{"formula": "Ti2TaO2N", "sg": "Pm", "xc": "DFT-r2SCAN", "energy of formation [eV per atom]": -2.21}
{"formula": "Hf16Nb17Ge15", "sg": "Cm", "xc": "DFT-r2SCAN", "density [g/cm³]": 10.44, "energy above competing phases [meV/atom]": 35, "cohesive energy [eV/atom]": 6.23, "states at Fermi level [per eV per atom]": 0.42}
{"formula": "Sr3Sc4O9", "sg": "R3", "xc": "DFT-HSE06", "calculated band gap [eV]": 5.40}
{"formula": "RbAlTh2Ti2O10", "sg": "P21/c", "xc": "DFT-r2SCAN", "density [g/cm³]": 6.43, "energy above competing phases [meV/atom]": 67, "cohesive energy [eV/atom]": 6.86}
{"formula": "Zr2Ru5Ga2", "sg": "Cmcm", "xc": "DFT-r2SCAN", "volume [Å³ per atom]": 15.2}
{"formula": "Cu6BC5N2", "sg": "P3m1", "xc": "r2SCAN+rVV10", "energy of formation [eV per atom]": 0.01}
{"formula": "Sc2O2Te", "sg": "I4/mmm", "xc": "G₀W₀@r2SCAN (with r2SCAN's spin-orbit coupling added)", "calculated least direct gap by G0W0 with spin-orbit coupling [eV]": 2.90, "calculated excess of the least direct gap over the band gap by G0W0 with spin-orbit coupling [eV]": 1.85}
{"formula": "Li2La8Si6O24(O2)", "sg": "P3", "xc": "DFT-r2SCAN", "energy of formation [eV per atom]": -3.33}
{"formula": "In8Se7S5", "sg": "Imm2", "xc": "DFT-HSE06", "calculated band gap [eV]": 1.49}
{"formula": "NbZnAl2", "sg": "P4/mmm", "case": "(212) face", "xc": "DFT-r2SCAN", "surface energy [J/m²]": 1.60}
{"formula": "CsZn2ScS4", "sg": "P-3m1", "xc": "r2SCAN+rVV10", "net moment [μB per atom]": 0.00}
{"formula": "CoCuAl2", "sg": "P4/mmm", "xc": "DFT-r2SCAN", "volume [Å³ per atom]": 12.1}
{"formula": "Cs2AgScI6", "sg": "I4/m", "xc": "DFT-r2SCAN", "energy of formation [eV per atom]": -1.37}
{"formula": "Na5TlCo2Hf2V6O24", "sg": "C2/c", "xc": "r2SCAN+U", "volume [Å³ per atom]": 12.8}
{"formula": "Cs2Pt4Ge3Si", "sg": "Amm2", "xc": "RPBE", "remark": "on (001)", "potential of zero charge in RPBE [V]": -2.57, "double layer's capacitance in RPBE [μF/cm²]": 11.2}
{"formula": "TaFeRuAl", "sg": "P4/nmm", "xc": "DFT-r2SCAN", "density [g/cm³]": 11.13, "energy above competing phases [meV/atom]": 23, "cohesive energy [eV/atom]": 6.17}
{"formula": "K5TeSe2", "sg": "I4/m", "xc": "r2SCAN, with faces that a learned potential relaxed and DFT didn't", "formation energy of a 5 nm particle, from slabs that a learned potential relaxed and DFT didn't [eV per atom]": -1.134}
{"formula": "Ca6N2Te3", "sg": "R-3c", "xc": "r2SCAN+rVV10", "energy of formation [eV per atom]": -1.58}
{"formula": "ordered AgGaSe0.5S1.5", "sg": "C2", "case": "(001) face", "xc": "r2SCAN+rVV10", "remark": "from the mean of two faces 0.4 eV apart", "semilocal electron affinity [eV]": 4.47, "semilocal ionisation energy [eV]": 5.86}
{"formula": "Zr2TiTe2", "sg": "I4/mmm", "xc": "r2SCAN+rVV10", "density [g/cm³]": 6.53, "energy above competing phases [meV/atom]": 60, "cohesive energy [eV/atom]": 5.18, "states at Fermi level [per eV per atom]": 0.48}
{"formula": "Re2N", "sg": "P63/mmc", "case": "no spin", "xc": "DFT-r2SCAN", "energy of formation [eV per atom]": -0.05, "experiment": "Re2N (phase not stated): formation enthalpy 4.1 kJ/mol (298 K)"}
{"formula": "NiGeAs", "sg": "Pmn21", "case": "(100) face, no spin", "xc": "DFT-r2SCAN", "surface energy [J/m²]": 1.09}
{"formula": "PbLa7GaAl7O24", "sg": "P1", "case": "(110) surface", "xc": "DFT-r2SCAN", "remark": "may be polar", "surface energy [J/m²]": 1.54}
{"formula": "ordered HfSiTe0.5Se0.5", "sg": "P4mm", "xc": "r2SCAN+rVV10", "density [g/cm³]": 8.50, "energy above competing phases [meV/atom]": 10, "cohesive energy [eV/atom]": 5.66, "states at Fermi level [per eV per atom]": 0.13}
{"formula": "CdSiP2", "sg": "Pna21", "xc": "DFT-r2SCAN", "density [g/cm³]": 3.95, "energy above competing phases [meV/atom]": -111, "cohesive energy [eV/atom]": 3.42, "experiment": "CdSiP2 (chalcopyrite, I-42d): density 4 g/cm³"}
{"formula": "Li2In5As3Te4", "sg": "I-4m2", "xc": "r2SCAN+rVV10", "shear modulus [GPa]": 16, "Young's modulus [GPa]": 43}
{"formula": "CsPS4", "sg": "C2221", "xc": "r2SCAN+rVV10", "volume [Å³ per atom]": 29.1}
{"formula": "WPt3", "sg": "Pmmn", "xc": "DFT-r2SCAN", "energy of formation [eV per atom]": -0.29}
{"formula": "MgFe5V6O24", "sg": "P1", "xc": "r2SCAN+U", "volume [Å³ per atom]": 13.0}
{"formula": "TaPt5Si", "sg": "P4/mmm", "case": "(113) face", "xc": "DFT-r2SCAN", "surface energy [J/m²]": 1.55}
{"formula": "Hf4ZrN4", "sg": "I4/m", "xc": "DFT-r2SCAN", "density [g/cm³]": 12.24, "energy above competing phases [meV/atom]": 46, "cohesive energy [eV/atom]": 7.31, "states at Fermi level [per eV per atom]": 0.42}
{"formula": "IrSi2", "sg": "Fm-3m", "case": "(111) face", "xc": "DFT-r2SCAN", "surface energy [J/m²]": 1.13}